Calculated properties

r²SCAN+rVV10 run on C2H8N4O4Se in P-1 finished: VB1–VB2 splitting = 0.37 eV
r2SCAN run on intermetallic Fe₂Pd₈Cu in C2/m finished: Fe-3d N(EF) per eV per Fe atom = 0.80, Pd-4d N(EF) per eV per Pd atom = 0.45, Cu-3d N(EF) per eV per Cu atom = 0.24